{"compound": "CuBOSe", "space_group": "Cc, No. 9", "system": "at 3 GPa", "method": "PBEsol", "longest B bond length in the first coordination shell [Å]": 1.407, "relative volume variation [%]": -4.143}
{"compound": "B4P3N", "space_group": "Imm2, No. 44", "system": "biaxial ε∥ = +1%, (010) plane", "method": "r2SCAN+rVV10", "longest B bond length in the first coordination shell [Å]": 1.837, "strain component in the direction normal to (010) [%]": 0.125}
{"compound": "orthorhombic RuB2", "system": "biaxial ε∥ = -0.5%, (100) plane", "method": "r²SCAN", "longest B bond length in the first coordination shell [Å]": 1.878, "strain component in the direction normal to (100) [%]": 0.357}
{"compound": "GaB4As3PSb", "space_group": "P1", "system": "-0.8% uniaxial strain along [100]", "method": "r²SCAN", "longest B bond length in the first coordination shell [Å]": 2.284, "average lateral strain [%]": 0.184}
{"compound": "B3P2Sb", "space_group": "Imm2, No. 44", "method": "r²SCAN", "longest B bond length in the first coordination shell [Å]": 2.204}
{"compound": "TaRh2B4", "space_group": "Immm, No. 71", "system": "under uniaxial strain of +0.75% in the [001] direction", "method": "r²SCAN", "longest B bond length in the first coordination shell [Å]": 1.846, "average lateral strain [%]": -0.218}
{"compound": "Ca2Co2BSi", "space_group": "Immm, No. 71", "method": "r²SCAN", "longest B bond length in the first coordination shell [Å]": 1.813}